strontium cadmium arsenide (Sr2CdAs2) in Cmc2_1, holes / HSE06 + SOC / max. power factor/τ (T = 300 K): 4.7 ×10¹⁰ W/(m K² s) / max. power factor/τ (T = 600 K): 15 ×10¹⁰ W/(m K² s) / max. power factor/τ (T = 900 K): 27 ×10¹⁰ W/(m K² s)
TeO2 in C2, at 300 K / r2SCAN / phonon frequency at which cumulative κ_lat reaches 50% of the total: 50 cm⁻¹ / phonon frequency at which cumulative κ_lat reaches 90% of the total: 332 cm⁻¹
potassium nickel arsenide (K2NiAs2) in Cmcm / r2SCAN+rVV10 and r2SCAN / frequency of the strongest IR mode: 100 cm⁻¹ / IIR of the strongest band: 71.5 km/mol / sum of IR intensities: 472 km/mol / highest infrared-active longitudinal optical mode frequency: 337 cm⁻¹
Sm2OS2 in P2_1/c / r2SCAN / high-frequency dielectric constant ε∞: 5.86 / ionic permittivity: 10.7 / refractive index n: 2.42 / linear birefringence: 0.089 / reflectance in the transparent region below the gap: 0.173 / high-frequency polarizability α∞: 15.2 Å³ per formula unit
BaAgB3S6 in Cc / r2SCAN / maximum longitudinal piezoelectric stress coefficient: 0.12 C/m² / max. longitudinal piezo coefficient d: 6.6 pC/N / max. piezo charge constant d (shear mode): 10.1 pC/N / hydrostatic d coefficient magnitude: 1.1 pC/N / max. longitudinal piezo voltage constant g: 105 mV m/N / maximum thickness-mode electromechanical coupling coefficient k_t²: 0.6 %
In(SeO4)F in C2/m / HSE06 / high-frequency dielectric constant ε∞: 2.66 / refractive index n: 1.63 / linear birefringence: 0.059 / reflectance in the transparent region below the gap: 0.058 / high-frequency polarizability α∞: 8.95 Å³ per formula unit
Cu2In2SiS6 in Cc / r2SCAN + SOC (remark: The undoped crystal's own electrons and holes change the coefficient by 10 μV/K or more up to 10¹⁸ per cm³ at 600 K and up to 10¹⁹ at 900 K, and the second set's often at heavier doping and lower temperature too. Those values, of which some even have their sign reversed, hang on the gap, and on giving electrons and holes the same relaxation time. r2SCAN usually makes a gap too narrow. HSE06 gives these bands a gap of 1.69 eV) / undoped electrical conductivity over relaxation time at 600 K: 0.0038 ×10¹⁸ per Ω m s / undoped electrical conductivity over relaxation time at 900 K: 0.088 ×10¹⁸ per Ω m s
silver scandium tin selenide (AgScSnSe4) in Imma, at 300 K / r2SCAN+rVV10 / heat-carrier mean free path (median): 55 nm / median group velocity of heat-carrying phonons: 1.9 km s⁻¹ / median τ of heat-carrying phonons: 22 ps
strontium magnesium bismuth phosphide (Sr2MgBiP) in Cmc2_1 / HSE06 + SOC / undoped conductivity σ along lattice vector a divided by scattering time τ at 600 K: 0.00054 ×10¹⁸ per Ω m s / undoped conductivity σ along lattice vector a divided by scattering time τ at 900 K: 0.021 ×10¹⁸ per Ω m s / undoped conductivity σ along lattice vector b divided by scattering time τ at 600 K: 0.00015 ×10¹⁸ per Ω m s / undoped conductivity σ along lattice vector b divided by scattering time τ at 900 K: 0.0062 ×10¹⁸ per Ω m s / intrinsic c-axis conductivity normalised by the relaxation time τ at 600 K: 0.00015 ×10¹⁸ per Ω m s / intrinsic c-axis conductivity normalised by the relaxation time τ at 900 K: 0.0063 ×10¹⁸ per Ω m s
Bi3(TeO6)(BO3) in P6_3, electrons in the conduction band / r2SCAN + SOC / max. power factor/τ (T = 300 K): 6.6 ×10¹⁰ W/(m K² s) / max. power factor/τ (T = 600 K): 14 ×10¹⁰ W/(m K² s) / max. power factor/τ (T = 900 K): 18 ×10¹⁰ W/(m K² s)
magnesium cadmium sulfide (MgCd2S3) in Cmc2_1 / r2SCAN / cv at 298 K: 0.395 J/g·K
indium gallium sulfide (InGaS3) in Cmc2_1, at 300 K / r2SCAN+rVV10 / median group velocity of heat-carrying phonons along the direction of lowest thermal conductivity: 1.6 km s⁻¹ / median phonon scattering time for heat-carrying modes in the direction of poorest heat conduction: 89 ps